the first transition state in the aqueous cleavage of the Si-N bond of Si(SiH3)2(NH2)-NHSiH3 (a cluster model of silicon-rich nitride) by HF with H3O⁺, 3 further explicit waters, etchant at 1 mol/L, its parts already together, associative path; at this point: Si-F forms and 2 H transfers
functional: ωB97M-V/SMD//B3LYP-D4
Si(central)–N(leaving) Wiberg index: 0.84
intrinsic atomic orbital partial charge on the central silicon atom: 0.90 e
partial charge on the leaving nitrogen from intrinsic atomic orbital analysis: -1.16 e
bond order (Wiberg) of the nascent Si–F bond: 0.12

(100) HfF4, reaction Hf(THF)2* + 4 F* → Hf vacancy + HfF4(THF)2(g) at a top Hf atom (originally bonded to 6 F), 1.52 nm² surface cell
functional: HSE06-D3(BJ)//r²SCAN+rVV10
remark: not checked against measurements
ΔE_des of the etch product: 3.87 eV

product complex of the gas-phase ligand exchange Ir(Me-amd)(CO)2 + SiH2Cl2 → IrCl(CO)2 + SiH2ClN(C(CH3)(NCH3))(CH3), singlet; Me-amd: N,N'-dimethylacetamidinate
functional: PBE0-D3(BJ)//ωB97X-D3(BJ)
remark: not checked against measurements
enthalpy change from the free reactants at 298 K: -74.4 kJ mol⁻¹

substitutional gallium (Ga_Hf) near the interface in an amorphous HfO2-on-In3GaZn2O8 stack, both layers amorphous, 1.2 Å into the amorphous HfO2 from interface 2, at a site bonded to 6 O, Fermi level at the VBM of amorphous In3GaZn2O8, against α-Ga and hcp Hf
functional: HISS
remark: one site in one model; a hybrid's energy for a metal is a doubtful reference; not checked against measurements
defect formation energy in charge state +1: 4.71 eV
defect formation energy in charge state 0: 7.46 eV
defect formation energy in charge state -1: 9.20 eV

amorphous In-Ga-Zn-O (In:Ga:Zn = 5:1:3), Zn atom (neighbours O at 2.01, 2.03, 2.05, 2.08, 2.39 and 2.40 Å; nearest metal In at 3.11 Å; 3.78 Å from the defect) at an O vacancy (charge +2; the missing O was bonded to 2 In and 2 Zn; nearest metals Zn at 1.8 Å, Zn at 2.0 Å, In at 2.4 Å, In at 2.4 Å and Ga at 3.1 Å)
functional: r²SCAN ΔSCF
remark: not checked against measurements; a learned potential made the glass; includes a lasting rearrangement of the glass; without the cell's charged background, about 0.2 eV higher per unit of positive charge
Zn 2p core-level shift (CLS) from the mean Zn binding energy in the pristine film: -0.09 eV

O vacancy with added S near the interface of SiO2 on Si0.75Ge0.25(001) strained to Si, within Si0.75Ge0.25, 0.3 Å from interface no. 1
functional: r2SCAN
remark: one site in one model; not checked against measurements
detachment energy of sulfur as a free atom, with the charge state staying at 0: 4.89 eV
S BE w.r.t. isolated atom (Fermi level at Si0.75Ge0.25 VB maximum, positive = bound): 4.89 eV
binding energy relative to an isolated S atom with the Fermi level at midgap of Si0.75Ge0.25 (positive = bound): 4.89 eV
energy released on binding a free S atom with the Fermi level at the bottom of the Si0.75Ge0.25 conduction band: 4.89 eV

Ga-Zn-O in the amorphous phase (Ga:Zn at. ratio 5:1), O atom (bonded to 3 Ga at 1.85 to 2.06 Å), quenched, defect-free, sample ID 4
functional: r2SCAN
remark: such values missed their lab check; a learned potential made the glass
¹⁷O quadrupolar coupling constant C_Q: 5.31 MHz
EFG asymmetry parameter η: 0.27

the gas-phase abstraction Sn(CH3)4 + H → Sn(CH2)(CH3)3 + H2
functional: ωB97X-D3(BJ)
activation entropy at 298 K and 1 bar relative to the separated reactants on the doublet surface: -76.5 J/(mol K)
vibrational zero-point component of Δ‡H on the doublet PES referenced to the separated reactants: -5.8 kJ mol⁻¹

Cu(111) (clean surface), C atom (in CO; bonded to O, and to 3 Cu of the surface) of the adsorbed product of the step W(CO)6 → W(CO)5* + CO*, at a coverage of 1.14/nm²
functional: r²SCAN+rVV10
remark: the product may have lower forms
d_C-O: 1.16 Å
smallest r(C–Cu) to a substrate atom: 2.02 Å
longest C–Cu(surf) bond length: 2.04 Å
height above the topmost non-hydrogen atom of the adsorbate-free surface: 1.5 Å

rock-salt AlN co-doped with 12.5 at.% Sr and 12.5 at.% Ti (cation basis), 0 GPa, Al36Sr6Ti6N48 quasirandom supercell, single configuration
functional: HSE06 on r²SCAN+rVV10 geometries
remark: the same calculation in r2SCAN+rVV10 missed its lab check
E − E_wz: 364.8 meV per formula unit

Al(iPr-amd)(CH3)2 adsorbed on Al/Cu-terminated θ-CuAl2(101), iPr-amd: N,N'-diisopropylacetamidinate
functional: rev-vdW-DF2
remark: this method missed its lab check on binding energies
harmonic Gibbs free energy of adsorption at 10 Pa and 200 °C: 0.62 eV
harmonic Gibbs free energy of adsorption at 10 Pa and 300 °C: 0.94 eV
harmonic Gibbs free energy of adsorption at 10 Pa and 400 °C: 1.27 eV

zincblende SiGe (No. 216), Ni(Si) center, an ordered alloy, charge -1, spin 1/2, about Cs symmetry, nucleus: Si with 4 Ge at 2.39 to 2.41 Å, 3.94 Å from the atom with the most spin, mean of 2 alike
functional: DD-PBE0 on HSE06 geometries
remark: not the lowest state that a search found; not HSE06's ground state; the isotropic part lacks core polarization
²⁹Si isotropic hyperfine coupling constant: -28.7 MHz
A_dip(²⁹Si) (A∥ = A_iso + 2A_dip): -4.11 MHz

PbZr0.5Ti0.5O3(001) slab in the tetragonal P4mm phase between two O-terminated IrO2(101) contacts held at equal potential, 11 cation planes thick, ending in PbO, ordered alloy, rutile IrO2 strained to fit the film, single domain
functional: r²SCAN+rVV10
remark: not checked against measurements
average out-of-plane polar displacement of cations relative to anions in the bulk: 0.42 Å

parallel bilayer of CdI2-type CaCl2 in AbC AbC stacking, stacking sequence read from the bottom up, capital letters denote anions
functional: r²SCAN+rVV10
remark: not checked against measurements
E_VBM relative to the top-surface vacuum level, at k = Γ + 0.19(K − Γ): -8.420 eV
share of the VBM partial charge density in layer 1 from the bottom: 50 %
share of the VBM partial charge density in layer 2 from the bottom: 50 %
vacuum-aligned CBM at M (top-side vacuum reference): -2.331 eV
layer 1 contribution to the CBM (layers counted from the bottom): 50 %
layer 2 contribution to the CBM (layers counted from the bottom): 50 %

AlN (aluminum nitride), (N(i)–N(i)) defect complex, charge -1, C1 symmetry, local vibrational mode: the 2nd highest of 3 found about its light atoms, mainly a stretch of N-N
functional: r2SCAN
remark: the defect has a further local mode, which wasn't calculated
harmonic isotopic shift on replacing both ¹⁴N atoms of the defect with ¹⁵N: -19.1 cm⁻¹
harmonic isotopic shift on substituting ¹⁵N for ¹⁴N at a site 1.44 Å from the defect's N: -14.2 cm⁻¹

HfO2 (Pca21), C on O's site next to interstitial H, charge 0, spin 1/2, on the O site with 3 Hf at a mean 2.10 Å, about C1 symmetry, nucleus: O with 3 Hf at 2.03 to 2.18 Å, 2.78 Å from the atom with the most spin
functional: HSE06
remark: this charge is never the stable one; the electron may be partly the host's own
¹⁷O A_iso: -11.3 MHz
A_dip(¹⁷O) (A∥ = A_iso + 2A_dip): -6.10 MHz
¹⁷O quadrupole coupling constant: 1.57 MHz
EFG asymmetry parameter η: 0.78
∫(ρ↑ − ρ↓) dV over the atom's Voronoi cell: 0.039 electrons
s-projected spin magnetization within the atom's PAW sphere: 0.002 electrons